Relaxed structures from a DFT study of P on O's site in free-standing monolayer BiOCl

They can include metastable forms and reference structures, such as a clean host or a free molecule. Learned potentials proposed many of the starting structures, and made any amorphous part.

A slab (Bi50Cl50O49P, charge +1), relaxed in HSE06:
150
Lattice="19.2772 0 0 0 19.2772 0 0 0 21" pbc="T T F"
Cl 19.075 15.439 7.423
Cl 15.33 3.915 7.483
Cl 4.014 19.275 7.532
Cl 7.717 0.002 7.623
Cl 11.541 0.003 7.601
Cl 15.429 0.126 7.558
Cl 7.67 3.854 7.63
Cl 11.51 3.872 7.596
Cl 7.695 7.702 7.625
Cl 11.555 7.706 7.608
Cl 15.405 7.721 7.626
Cl 19.251 7.687 7.64
Cl 3.842 11.536 7.616
Cl 7.754 11.539 7.604
Cl 11.598 11.585 7.605
Cl 15.411 11.578 7.597
Cl 19.261 11.56 7.609
Cl 3.97 15.312 7.576
Cl 7.755 15.373 7.6
Cl 11.613 15.458 7.61
Cl 15.455 15.5 7.587
Cl 0.125 19.25 7.591
Cl 19.261 3.846 7.684
Cl 3.848 3.868 7.691
Cl 3.83 7.69 7.665
Bi 17.005 2.123 8.719
Bi 17.532 17.176 8.866
Bi 5.712 1.914 9.001
Bi 9.552 1.935 8.99
Bi 13.337 1.963 8.959
Bi 5.735 5.761 9.025
Bi 9.583 5.788 9.008
Bi 13.427 5.842 8.998
Bi 17.372 5.832 9.042
Bi 1.924 9.569 9.023
Bi 5.769 9.592 9.02
Bi 9.63 9.626 9.005
Bi 13.494 9.643 9.003
Bi 17.341 9.627 9.018
Bi 1.99 13.414 8.995
Bi 5.831 13.436 8.97
Bi 17.356 13.425 8.959
Bi 9.65 13.468 8.985
Bi 13.491 13.474 8.978
Bi 1.98 17.285 8.965
Bi 5.814 17.286 8.967
Bi 9.653 17.34 8.982
Bi 13.527 17.358 8.985
Bi 1.892 1.685 9.078
Bi 1.86 5.662 9.098
O 15.337 1.986 10.123
O 0.054 17.158 10.063
O 2.273 19.08 10.096
O 13.434 3.877 10.243
O 13.49 11.58 10.245
O 3.887 13.44 10.239
O 0.002 13.508 10.211
O 15.418 13.504 10.244
O 17.332 15.417 10.182
O 13.549 15.475 10.234
O 11.58 17.359 10.24
O 15.491 17.481 10.241
O 5.774 19.24 10.239
O 13.457 0.036 10.253
O 17.75 0.699 10.319
O 3.838 1.926 10.329
O 7.686 1.915 10.273
O 11.511 1.932 10.256
O 17.34 3.822 10.252
O 5.757 3.854 10.301
O 9.603 3.858 10.261
O 3.821 5.743 10.319
O 7.69 5.783 10.28
O 11.528 5.792 10.265
O 15.386 5.777 10.264
O 19.216 5.818 10.311
O 1.908 7.695 10.312
O 5.767 7.7 10.286
O 9.628 7.712 10.273
O 13.466 7.712 10.261
O 17.313 7.724 10.289
O 3.84 9.627 10.274
O 7.719 9.624 10.265
O 11.568 9.636 10.272
O 19.265 9.627 10.283
O 15.406 9.654 10.265
O 5.804 11.531 10.276
O 1.924 11.564 10.257
O 9.674 11.557 10.255
O 17.343 11.57 10.253
O 7.761 13.452 10.25
O 11.6 13.521 10.253
O 5.841 15.322 10.253
O 2 15.363 10.271
O 9.668 15.413 10.252
O 3.979 17.201 10.282
O 7.716 17.315 10.255
O 9.615 19.264 10.25
O 1.794 3.815 10.423
P 19.125 1.243 10.944
Bi 0.069 15.437 11.419
Bi 15.438 15.41 11.442
Bi 11.492 0.006 11.511
Bi 15.261 0.018 11.495
Bi 7.663 3.835 11.543
Bi 11.495 3.884 11.516
Bi 15.325 3.913 11.472
Bi 7.684 7.692 11.533
Bi 11.533 7.727 11.531
Bi 15.402 7.728 11.549
Bi 3.876 11.515 11.533
Bi 7.72 11.542 11.52
Bi 0.01 11.588 11.519
Bi 11.571 11.557 11.52
Bi 15.422 11.577 11.529
Bi 3.943 15.321 11.5
Bi 7.737 15.391 11.514
Bi 11.557 15.414 11.488
Bi 3.917 19.152 11.475
Bi 7.695 19.254 11.514
Bi 3.835 3.832 11.551
Bi 3.817 7.672 11.572
Bi 19.272 7.727 11.567
Bi 19.173 3.863 11.688
Cl 5.828 1.926 12.928
Cl 9.629 1.898 12.912
Cl 13.507 1.893 12.885
Cl 13.483 5.741 12.905
Cl 5.783 5.782 12.936
Cl 9.64 5.774 12.923
Cl 5.789 9.647 12.925
Cl 9.672 9.648 12.918
Cl 1.914 9.665 12.92
Cl 13.486 9.664 12.917
Cl 17.306 9.67 12.914
Cl 5.83 13.443 12.919
Cl 1.915 13.456 12.9
Cl 9.708 13.519 12.904
Cl 17.326 13.518 12.869
Cl 13.552 13.569 12.887
Cl 5.85 17.279 12.93
Cl 9.672 17.348 12.905
Cl 13.648 17.537 12.914
Cl 17.438 17.567 12.916
Cl 1.976 5.915 12.999
Cl 17.178 5.866 12.957
Cl 1.86 17.432 13.002
Cl 1.972 2.059 13.26
Bi 19.249 0.227 13.385
Cl 17.24 1.988 13.577

A slab (Bi50Cl50O49P, net moment 1 μB), relaxed in HSE06:
150
Lattice="19.2772 0 0 0 19.2772 0 0 0 21" pbc="T T F"
Cl 15.235 4.018 7.63
Cl 11.514 3.854 7.829
Cl 19.173 3.891 7.849
Cl 7.7 7.704 7.842
Cl 11.539 7.738 7.822
Cl 15.388 7.797 7.83
Cl 7.697 11.567 7.84
Cl 11.541 11.581 7.833
Cl 11.533 15.396 7.835
Cl 15.377 19.133 7.821
Cl 11.528 19.272 7.82
Cl 7.685 0.016 7.865
Cl 3.786 0.084 7.852
Cl 3.796 3.815 7.928
Cl 7.691 3.821 7.856
Cl 3.855 7.701 7.89
Cl 0.052 7.755 7.885
Cl 0.018 11.562 7.885
Cl 3.849 11.555 7.862
Cl 15.455 11.582 7.852
Cl 0.054 15.387 7.89
Cl 3.871 15.406 7.878
Cl 7.687 15.437 7.854
Cl 15.41 15.367 7.86
Cl 0.072 19.269 7.947
Bi 17.12 2.182 8.909
Bi 9.639 1.924 9.238
Bi 13.434 1.887 9.205
Bi 9.646 5.791 9.24
Bi 13.477 5.83 9.198
Bi 17.344 5.865 9.243
Bi 9.638 9.653 9.238
Bi 13.478 9.661 9.241
Bi 9.638 13.487 9.247
Bi 13.483 17.309 9.226
Bi 2.113 1.775 9.281
Bi 5.848 1.94 9.299
Bi 5.806 5.813 9.279
Bi 1.945 9.625 9.272
Bi 5.8 9.643 9.254
Bi 17.335 9.671 9.258
Bi 1.951 13.475 9.27
Bi 5.796 13.48 9.262
Bi 13.481 13.491 9.25
Bi 17.339 13.493 9.268
Bi 1.941 17.293 9.318
Bi 5.818 17.31 9.3
Bi 9.642 17.338 9.258
Bi 17.345 17.332 9.302
Bi 1.942 5.782 9.363
O 17.027 3.954 10.223
O 15.404 1.86 10.409
O 13.501 3.86 10.424
O 7.729 1.922 10.528
O 11.573 1.925 10.478
O 5.819 3.857 10.533
O 9.645 3.855 10.497
O 7.728 5.788 10.518
O 11.561 5.794 10.489
O 15.346 5.9 10.481
O 5.828 7.727 10.515
O 9.644 7.718 10.49
O 13.447 7.771 10.491
O 0.009 9.639 10.538
O 3.874 9.643 10.521
O 7.725 9.645 10.51
O 11.541 9.666 10.5
O 15.406 9.665 10.498
O 1.938 11.561 10.538
O 5.8 11.555 10.519
O 9.628 11.571 10.504
O 13.482 11.576 10.52
O 17.356 11.566 10.527
O 0.008 13.485 10.537
O 3.885 13.468 10.528
O 7.713 13.486 10.522
O 11.543 13.483 10.503
O 15.419 13.481 10.511
O 5.813 15.406 10.524
O 9.628 15.415 10.509
O 13.46 15.38 10.509
O 7.714 17.344 10.527
O 11.55 17.326 10.507
O 15.348 17.288 10.497
O 5.788 19.27 10.547
O 9.644 19.271 10.506
O 13.457 19.254 10.454
O 3.881 1.933 10.584
O 3.923 5.822 10.561
O 19.241 5.789 10.587
O 1.938 7.703 10.575
O 17.345 7.761 10.551
O 1.965 15.375 10.566
O 17.35 15.41 10.56
O 0.062 17.271 10.558
O 3.904 17.311 10.575
O 2.025 19.211 10.573
P 19.007 2.008 10.688
O 2.008 4.001 10.724
O 17.336 19.002 10.684
Bi 15.397 3.879 11.648
Bi 11.588 3.865 11.74
Bi 15.418 19.263 11.714
Bi 3.954 3.881 11.845
Bi 7.762 3.871 11.79
Bi 3.89 7.732 11.81
Bi 7.734 7.726 11.772
Bi 11.56 7.727 11.753
Bi 15.375 7.731 11.771
Bi 19.237 7.777 11.796
Bi 0.01 11.554 11.796
Bi 3.872 11.555 11.781
Bi 7.72 11.561 11.779
Bi 11.552 11.568 11.771
Bi 15.405 11.57 11.772
Bi 0.003 15.324 11.815
Bi 3.879 15.387 11.817
Bi 7.73 15.395 11.789
Bi 11.561 15.41 11.771
Bi 15.395 15.412 11.788
Bi 3.908 19.214 11.828
Bi 7.74 19.269 11.795
Bi 11.579 19.261 11.756
Bi 19.215 19.011 11.954
Bi 0.286 4.099 12.124
Cl 13.459 1.941 13.117
Cl 17.355 1.904 13.076
Cl 13.462 5.803 13.133
Cl 5.86 1.923 13.207
Cl 9.668 1.937 13.154
Cl 5.867 5.816 13.202
Cl 9.664 5.763 13.163
Cl 17.23 5.822 13.16
Cl 5.821 9.644 13.191
Cl 9.643 9.645 13.178
Cl 1.936 9.662 13.192
Cl 13.463 9.663 13.177
Cl 17.364 9.658 13.195
Cl 1.939 13.464 13.207
Cl 5.816 13.475 13.196
Cl 9.629 13.491 13.185
Cl 13.48 13.482 13.18
Cl 17.357 13.469 13.188
Cl 5.829 17.336 13.205
Cl 13.446 17.32 13.161
Cl 9.642 17.356 13.174
Cl 1.964 2.077 13.292
Cl 2.067 17.24 13.264
Cl 17.262 17.195 13.305
Cl 2.157 5.953 13.37

A slab (Bi50Cl50O49P, net moment 1 μB), relaxed in HSE06:
150
Lattice="19.2772 0 0 0 19.2772 0 0 0 21" pbc="T T F"
Cl 15.289 4.061 7.493
Cl 19.231 15.324 7.526
Cl 0.156 19.126 7.492
Cl 4.033 19.244 7.517
Cl 7.737 0.001 7.605
Cl 11.593 0.025 7.599
Cl 15.388 0.034 7.586
Cl 3.853 3.883 7.643
Cl 7.681 3.874 7.606
Cl 11.546 3.884 7.59
Cl 19.194 3.877 7.59
Cl 3.827 7.692 7.635
Cl 7.693 7.705 7.612
Cl 11.545 7.744 7.596
Cl 0 7.751 7.609
Cl 15.382 7.79 7.594
Cl 3.876 11.532 7.616
Cl 7.748 11.537 7.606
Cl 0.002 11.576 7.619
Cl 11.579 11.591 7.608
Cl 15.421 11.605 7.612
Cl 3.987 15.303 7.578
Cl 7.77 15.387 7.6
Cl 15.425 15.447 7.622
Cl 11.61 15.453 7.612
Bi 17.179 2.224 8.777
Bi 5.693 1.901 8.975
Bi 9.587 1.936 8.986
Bi 13.432 1.956 8.96
Bi 1.878 5.691 9.042
Bi 5.745 5.75 8.996
Bi 9.601 5.791 9.004
Bi 13.44 5.854 8.976
Bi 17.308 5.923 8.983
Bi 1.928 9.597 9.012
Bi 5.785 9.606 9.021
Bi 9.638 9.64 9.013
Bi 13.484 9.682 9.013
Bi 17.344 9.703 9.017
Bi 1.982 13.443 9.009
Bi 5.839 13.446 8.995
Bi 9.669 13.488 9.008
Bi 13.52 13.521 9.003
Bi 17.384 13.536 8.99
Bi 1.999 17.246 8.985
Bi 5.829 17.295 8.974
Bi 9.679 17.353 8.994
Bi 13.584 17.383 8.977
Bi 17.549 17.375 9.026
Bi 1.775 1.626 9.065
O 0.117 17.142 10.123
O 2.243 19.083 10.107
O 9.64 0.012 10.247
O 13.514 0.052 10.248
O 7.695 1.925 10.249
O 11.558 1.947 10.231
O 15.431 1.988 10.194
O 9.62 3.859 10.25
O 13.477 3.897 10.229
O 17.279 3.987 10.172
O 15.367 5.857 10.247
O 0.023 13.513 10.248
O 11.594 17.381 10.247
O 5.781 19.25 10.229
O 17.59 0.069 10.3
O 3.833 1.919 10.285
O 1.755 3.796 10.33
O 5.751 3.855 10.272
O 3.796 5.732 10.272
O 7.695 5.78 10.259
O 11.539 5.801 10.263
O 19.219 5.825 10.278
O 1.907 7.7 10.275
O 5.755 7.686 10.279
O 9.632 7.712 10.271
O 13.465 7.762 10.27
O 17.322 7.766 10.277
O 3.851 9.617 10.279
O 7.717 9.615 10.273
O 0.001 9.659 10.273
O 11.558 9.656 10.28
O 15.411 9.681 10.269
O 5.816 11.527 10.282
O 1.945 11.568 10.276
O 9.666 11.564 10.27
O 13.493 11.596 10.272
O 17.356 11.594 10.275
O 3.921 13.443 10.264
O 7.769 13.463 10.275
O 11.593 13.528 10.275
O 15.426 13.525 10.277
O 2.033 15.342 10.303
O 5.86 15.342 10.266
O 9.677 15.434 10.259
O 17.354 15.444 10.265
O 13.546 15.47 10.259
O 3.987 17.212 10.289
O 7.737 17.338 10.259
O 15.496 17.452 10.265
P 18.814 1.187 10.643
Bi 11.557 0.018 11.501
Bi 15.383 0.06 11.469
Bi 3.821 3.803 11.491
Bi 7.666 3.831 11.515
Bi 11.518 3.877 11.498
Bi 15.333 3.95 11.46
Bi 3.833 7.681 11.528
Bi 7.691 7.685 11.526
Bi 11.538 7.735 11.527
Bi 15.384 7.777 11.529
Bi 19.27 7.755 11.537
Bi 3.878 11.528 11.537
Bi 7.733 11.549 11.531
Bi 0.015 11.597 11.53
Bi 11.579 11.586 11.532
Bi 15.435 11.614 11.539
Bi 3.961 15.333 11.525
Bi 0.084 15.443 11.474
Bi 7.758 15.408 11.523
Bi 15.454 15.443 11.492
Bi 11.594 15.452 11.501
Bi 3.908 19.172 11.462
Bi 7.718 19.273 11.498
Bi 19.172 3.961 11.571
Cl 9.643 1.931 12.904
Cl 13.513 1.946 12.879
Cl 5.808 1.953 12.916
Cl 1.849 5.798 12.943
Cl 5.755 5.761 12.916
Cl 9.636 5.772 12.922
Cl 13.498 5.774 12.913
Cl 17.279 5.831 12.935
Cl 1.922 9.632 12.929
Cl 5.777 9.602 12.933
Cl 9.652 9.632 12.935
Cl 13.488 9.668 12.941
Cl 17.341 9.677 12.932
Cl 1.961 13.437 12.942
Cl 5.85 13.442 12.946
Cl 9.69 13.515 12.928
Cl 17.333 13.502 12.918
Cl 13.529 13.552 12.925
Cl 5.867 17.307 12.939
Cl 9.681 17.384 12.913
Cl 13.579 17.493 12.9
Cl 1.915 17.392 12.997
Cl 17.384 17.411 13.048
Bi 19.201 0.208 13.151
Cl 1.92 2.017 13.163
Cl 17.194 1.937 13.508

A slab (Bi50Cl50O49P, charge -1), relaxed in HSE06:
150
Lattice="19.2772 0 0 0 19.2772 0 0 0 21" pbc="T T F"
Cl 4.038 0.007 7.491
Cl 15.236 0.003 7.492
Cl -0.002 15.254 7.478
Cl 7.724 0.033 7.6
Cl 11.548 0.032 7.601
Cl 3.899 3.939 7.649
Cl 7.701 3.851 7.61
Cl 11.574 3.851 7.61
Cl 15.369 3.938 7.647
Cl 3.875 7.727 7.631
Cl 7.715 7.703 7.597
Cl 11.558 7.702 7.597
Cl 15.398 7.728 7.631
Cl 19.274 7.732 7.637
Cl -0.001 11.545 7.606
Cl 3.856 11.543 7.586
Cl 7.726 11.537 7.571
Cl 11.545 11.537 7.571
Cl 15.416 11.543 7.586
Cl 3.945 15.345 7.557
Cl 15.329 15.345 7.555
Cl 7.73 15.403 7.566
Cl 11.54 15.403 7.565
Cl 19.275 19.241 7.587
Cl 19.273 3.879 7.765
Bi 5.789 1.947 9.006
Bi 9.637 1.93 9.01
Bi 13.487 1.951 9.008
Bi 5.787 5.804 9.027
Bi 9.636 5.784 9.036
Bi 13.484 5.805 9.027
Bi 1.934 9.626 9.023
Bi 5.789 9.628 9.017
Bi 9.636 9.63 9.009
Bi 13.483 9.63 9.017
Bi 17.339 9.627 9.023
Bi 1.933 13.486 8.969
Bi 5.809 13.462 8.975
Bi 9.637 13.47 8.989
Bi 13.465 13.464 8.974
Bi 17.341 13.49 8.969
Bi 1.891 17.327 8.962
Bi 5.792 17.316 8.956
Bi 9.638 17.345 8.997
Bi 13.484 17.32 8.955
Bi 17.381 17.332 8.962
Bi 2.012 1.804 9.061
Bi 17.263 1.809 9.063
Bi 1.918 5.755 9.086
Bi 17.354 5.757 9.086
O -0.002 17.19 10.069
O 2.243 19.146 10.069
O 17.032 19.149 10.07
O -0.002 13.517 10.221
O 3.885 13.475 10.236
O 15.388 13.476 10.236
O 5.827 15.359 10.239
O 9.636 15.417 10.235
O 13.447 15.359 10.24
O 7.711 17.341 10.247
O 11.561 17.34 10.247
O 5.777 19.27 10.227
O 13.497 19.269 10.228
O 9.637 -0.001 10.258
O 7.707 1.927 10.267
O 11.567 1.927 10.268
O 3.855 1.979 10.329
O 15.418 1.978 10.331
O 5.792 3.877 10.296
O 9.637 3.85 10.277
O 13.482 3.877 10.296
O 3.903 5.812 10.323
O 7.722 5.788 10.291
O 11.551 5.789 10.291
O 15.37 5.813 10.324
O 19.274 5.861 10.32
O 1.943 7.736 10.326
O 5.806 7.733 10.285
O 9.636 7.709 10.276
O 13.467 7.734 10.285
O 17.329 7.737 10.325
O 7.722 9.636 10.271
O 11.55 9.636 10.271
O 19.275 9.645 10.285
O 3.862 9.656 10.27
O 15.41 9.658 10.27
O 9.636 11.549 10.254
O 1.926 11.578 10.258
O 5.801 11.556 10.266
O 13.471 11.557 10.265
O 17.347 11.579 10.259
O 7.738 13.47 10.252
O 11.535 13.47 10.251
O 1.976 15.398 10.252
O 17.298 15.398 10.251
O 3.961 17.246 10.262
O 15.314 17.247 10.261
O 1.93 3.982 10.427
O 17.341 3.981 10.426
P 19.275 1.642 10.762
Bi 19.275 15.478 11.414
Bi 3.91 19.178 11.444
Bi 15.364 19.181 11.444
Bi 7.711 3.849 11.545
Bi 11.56 3.849 11.545
Bi 3.89 3.911 11.55
Bi 7.714 7.714 11.539
Bi 11.559 7.715 11.539
Bi 3.857 11.568 11.515
Bi 7.717 11.559 11.521
Bi 11.556 11.56 11.521
Bi 15.416 11.57 11.514
Bi 19.274 11.628 11.516
Bi 3.906 15.362 11.477
Bi 7.722 15.406 11.5
Bi 11.553 15.406 11.5
Bi 15.367 15.364 11.477
Bi 7.714 19.268 11.514
Bi 11.56 19.269 11.514
Bi 15.384 3.915 11.551
Bi 3.858 7.735 11.569
Bi 15.413 7.738 11.569
Bi 19.274 7.799 11.562
Bi -0.001 4.077 11.729
Cl 5.858 1.925 12.945
Cl 9.636 1.894 12.931
Cl 13.414 1.923 12.946
Cl 1.933 13.472 12.92
Cl 5.81 13.48 12.936
Cl 9.635 13.494 12.937
Cl 13.461 13.48 12.937
Cl 17.342 13.471 12.921
Cl 5.831 17.318 12.936
Cl 13.439 17.316 12.936
Cl 1.897 17.436 12.947
Cl 9.634 17.362 12.92
Cl 17.376 17.433 12.95
Bi 19.275 0.316 13.009
Cl 5.83 5.805 12.971
Cl 9.636 5.777 12.96
Cl 13.442 5.806 12.972
Cl 9.636 9.644 12.955
Cl 1.935 9.69 12.953
Cl 5.798 9.665 12.958
Cl 13.473 9.665 12.958
Cl 17.338 9.691 12.953
Cl 2.071 5.955 13.072
Cl 17.201 5.955 13.071
Cl 1.98 2.001 13.522
Cl 17.294 2 13.522

A slab (Bi50Cl50O49P, charge -1), relaxed in HSE06:
150
Lattice="19.2772 0 0 0 19.2772 0 0 0 21" pbc="T T F"
Cl 4.024 4.032 7.677
Cl 15.255 19.103 7.677
Cl 7.728 0.01 7.797
Cl 11.548 3.848 7.796
Cl 0.155 3.911 7.767
Cl 7.735 3.861 7.812
Cl 15.351 3.986 7.815
Cl 7.722 7.738 7.805
Cl 11.545 7.743 7.804
Cl 3.897 7.793 7.824
Cl 15.407 7.753 7.843
Cl 19.267 7.775 7.849
Cl 3.829 11.584 7.836
Cl 7.717 11.578 7.81
Cl 11.56 11.561 7.81
Cl 15.447 11.555 7.836
Cl 15.381 15.345 7.826
Cl 3.867 15.384 7.845
Cl 7.731 15.393 7.805
Cl 11.556 15.399 7.805
Cl 3.924 19.15 7.819
Cl 19.119 19.224 7.766
Cl 11.543 19.274 7.812
Cl 0 11.569 7.865
Cl 0.01 15.363 7.853
Bi 17.187 1.702 9.007
Bi 2.087 2.159 9.008
Bi 5.82 1.894 9.215
Bi 9.637 1.932 9.204
Bi 13.454 1.964 9.214
Bi 1.938 5.844 9.243
Bi 5.791 5.819 9.209
Bi 9.629 5.801 9.227
Bi 13.48 5.822 9.218
Bi 13.48 9.647 9.246
Bi 5.792 9.655 9.245
Bi 9.636 9.654 9.23
Bi 5.8 13.489 9.247
Bi 9.641 13.482 9.23
Bi 13.483 13.48 9.245
Bi 5.797 17.314 9.219
Bi 9.646 17.338 9.228
Bi 13.484 17.317 9.21
Bi 17.338 17.294 9.245
Bi 17.33 5.809 9.314
Bi 17.344 9.639 9.265
Bi 1.942 9.663 9.261
Bi 1.935 13.498 9.267
Bi 17.335 13.475 9.262
Bi 1.946 17.326 9.318
O 2.167 3.935 10.315
O 17.106 19.203 10.314
O 5.773 3.864 10.449
O 13.503 19.274 10.448
O 9.638 0.005 10.47
P -0.001 1.926 10.5
O 3.876 1.877 10.468
O 7.708 1.933 10.464
O 11.568 1.926 10.463
O 15.399 1.983 10.467
O 9.638 3.854 10.469
O 13.447 3.877 10.453
O 0.053 5.808 10.528
O 7.722 5.791 10.488
O 11.538 5.803 10.492
O 3.922 5.871 10.499
O 15.335 5.853 10.495
O 9.626 7.725 10.478
O 17.343 7.704 10.546
O 1.947 7.759 10.542
O 5.824 7.761 10.495
O 13.445 7.754 10.499
O 19.274 9.638 10.531
O 3.874 9.668 10.502
O 7.726 9.663 10.5
O 11.543 9.655 10.493
O 15.415 9.651 10.506
O 1.924 11.568 10.526
O 5.795 11.58 10.516
O 9.638 11.568 10.497
O 13.482 11.557 10.516
O 17.352 11.568 10.525
O 0.003 13.499 10.533
O 3.862 13.484 10.507
O 7.734 13.481 10.494
O 11.551 13.473 10.501
O 15.403 13.468 10.502
O 1.934 15.432 10.549
O 5.832 15.383 10.5
O 9.65 15.412 10.479
O 13.453 15.375 10.495
O 17.33 15.377 10.544
O 3.943 17.284 10.498
O 7.738 17.333 10.493
O 11.555 17.346 10.488
O 15.354 17.265 10.5
O 19.224 17.33 10.532
O 5.829 19.26 10.454
O 17.273 4.099 10.681
O 2.005 19.036 10.687
Bi 3.88 3.875 11.68
Bi 7.708 3.864 11.729
Bi 11.544 3.874 11.733
Bi 7.716 7.728 11.748
Bi 11.55 7.723 11.749
Bi 7.728 15.413 11.75
Bi 11.56 15.409 11.748
Bi 7.734 19.265 11.734
Bi 11.568 19.274 11.729
Bi 15.396 19.261 11.681
Bi 15.362 3.868 11.752
Bi 3.89 7.725 11.777
Bi 15.389 7.722 11.785
Bi 0.034 7.75 11.781
Bi 0.001 11.568 11.791
Bi 3.871 11.575 11.768
Bi 7.725 11.569 11.765
Bi 11.553 11.566 11.765
Bi 15.407 11.56 11.767
Bi 3.891 15.413 11.787
Bi 15.385 15.41 11.778
Bi 19.243 15.384 11.782
Bi 3.916 19.268 11.754
Bi 19.048 4.017 11.988
Bi 0.23 19.116 11.993
Cl 5.845 1.941 13.145
Cl 9.638 1.929 13.131
Cl 13.433 1.921 13.144
Cl 1.981 1.771 13.235
Cl 17.294 2.091 13.233
Cl 5.823 5.8 13.152
Cl 9.625 5.759 13.159
Cl 13.414 5.826 13.169
Cl 2.055 5.859 13.18
Cl 9.63 9.647 13.183
Cl 1.919 9.659 13.198
Cl 5.814 9.662 13.19
Cl 13.467 9.651 13.189
Cl 17.343 9.664 13.183
Cl 1.931 13.471 13.184
Cl 5.809 13.485 13.19
Cl 9.647 13.49 13.184
Cl 13.462 13.474 13.19
Cl 17.357 13.477 13.199
Cl 5.863 17.31 13.171
Cl 13.453 17.338 13.152
Cl 17.218 17.282 13.18
Cl 9.652 17.376 13.159
Cl 17.174 5.955 13.318
Cl 2.107 17.18 13.323

A slab (Bi50Cl50O49P, charge -1), relaxed in HSE06:
150
Lattice="19.2772 0 0 0 19.2772 0 0 0 21" pbc="T T F"
Cl 4.025 4.032 7.68
Cl 15.252 19.102 7.681
Cl 7.731 0.006 7.8
Cl 0.151 3.911 7.766
Cl 7.737 3.863 7.816
Cl 11.546 3.851 7.801
Cl 15.345 3.981 7.818
Cl 7.721 7.737 7.81
Cl 11.547 7.746 7.809
Cl 3.894 7.789 7.828
Cl 15.409 7.752 7.848
Cl 3.833 11.578 7.839
Cl 7.717 11.573 7.817
Cl 11.561 11.558 7.817
Cl 15.446 11.556 7.838
Cl 15.38 15.345 7.828
Cl 3.871 15.382 7.847
Cl 7.733 15.386 7.81
Cl 11.555 15.396 7.81
Cl 3.931 19.15 7.819
Cl 19.123 19.218 7.765
Cl 11.539 19.271 7.816
Cl 19.264 7.773 7.853
Cl 0 11.568 7.868
Cl 0.014 15.362 7.854
Bi 17.189 1.699 9.006
Bi 2.091 2.158 9.004
Bi 5.822 1.893 9.219
Bi 9.64 1.927 9.207
Bi 13.458 1.962 9.218
Bi 1.944 5.844 9.246
Bi 5.796 5.82 9.214
Bi 9.631 5.794 9.232
Bi 13.482 5.819 9.221
Bi 9.637 9.651 9.235
Bi 5.8 13.488 9.25
Bi 9.641 13.482 9.235
Bi 5.796 17.313 9.221
Bi 9.647 17.338 9.231
Bi 13.483 17.312 9.214
Bi 17.337 17.29 9.246
Bi 17.335 5.807 9.317
Bi 13.478 9.644 9.25
Bi 17.344 9.634 9.269
Bi 1.943 9.661 9.264
Bi 5.794 9.657 9.25
Bi 1.934 13.497 9.269
Bi 13.485 13.475 9.25
Bi 17.334 13.47 9.264
Bi 1.944 17.324 9.318
O 2.169 3.932 10.313
O 17.109 19.201 10.314
O 9.638 0.002 10.473
P 0.002 1.927 10.495
O 3.876 1.875 10.466
O 7.71 1.932 10.468
O 11.568 1.925 10.468
O 15.401 1.98 10.466
O 5.775 3.861 10.453
O 9.64 3.854 10.473
O 13.448 3.873 10.456
O 0.053 5.803 10.532
O 7.722 5.79 10.493
O 11.54 5.802 10.497
O 15.335 5.849 10.499
O 3.922 5.87 10.501
O 9.628 7.723 10.485
O 17.344 7.7 10.548
O 1.945 7.757 10.545
O 5.824 7.758 10.5
O 13.448 7.752 10.503
O 15.418 9.65 10.511
O 19.274 9.636 10.534
O 3.873 9.665 10.506
O 7.725 9.661 10.506
O 11.545 9.653 10.498
O 1.925 11.566 10.528
O 5.794 11.578 10.52
O 9.639 11.566 10.503
O 13.484 11.555 10.52
O 17.353 11.568 10.528
O 0.004 13.498 10.534
O 3.861 13.483 10.511
O 7.733 13.478 10.498
O 11.552 13.471 10.506
O 15.404 13.467 10.506
O 1.934 15.432 10.549
O 5.832 15.381 10.503
O 9.651 15.409 10.484
O 13.453 15.374 10.5
O 17.332 15.376 10.545
O 3.944 17.283 10.499
O 7.738 17.331 10.498
O 11.555 17.343 10.493
O 15.355 17.263 10.501
O 19.225 17.329 10.532
O 5.831 19.259 10.456
O 13.502 19.272 10.453
O 17.274 4.096 10.684
O 2.005 19.034 10.685
Bi 3.879 3.871 11.682
Bi 7.708 3.859 11.734
Bi 11.546 3.869 11.738
Bi 7.734 19.263 11.738
Bi 11.572 19.272 11.733
Bi 15.4 19.263 11.682
Bi 15.366 3.871 11.754
Bi 0.034 7.749 11.783
Bi 3.892 7.724 11.78
Bi 7.717 7.725 11.754
Bi 11.548 7.719 11.753
Bi 15.385 7.722 11.787
Bi 0 11.566 11.794
Bi 3.869 11.574 11.772
Bi 7.726 11.569 11.769
Bi 11.553 11.565 11.77
Bi 15.409 11.558 11.772
Bi 3.893 15.41 11.788
Bi 7.729 15.414 11.753
Bi 11.562 15.407 11.754
Bi 15.388 15.41 11.78
Bi 19.244 15.383 11.783
Bi 3.913 19.263 11.754
Bi 19.052 4.016 11.987
Bi 0.227 19.116 11.989
Cl 5.846 1.942 13.146
Cl 9.637 1.93 13.136
Cl 13.429 1.915 13.146
Cl 1.985 1.776 13.231
Cl 17.293 2.075 13.228
Cl 5.822 5.799 13.155
Cl 9.627 5.763 13.164
Cl 13.418 5.822 13.174
Cl 2.055 5.854 13.181
Cl 9.632 9.646 13.188
Cl 13.474 9.647 13.194
Cl 1.919 9.657 13.201
Cl 5.814 9.658 13.194
Cl 17.348 9.662 13.186
Cl 1.931 13.47 13.187
Cl 5.806 13.484 13.194
Cl 9.646 13.483 13.188
Cl 13.462 13.473 13.194
Cl 17.358 13.477 13.202
Cl 5.862 17.31 13.174
Cl 13.452 17.336 13.155
Cl 17.219 17.277 13.182
Cl 9.649 17.371 13.164
Cl 17.173 5.945 13.32
Cl 2.107 17.187 13.32
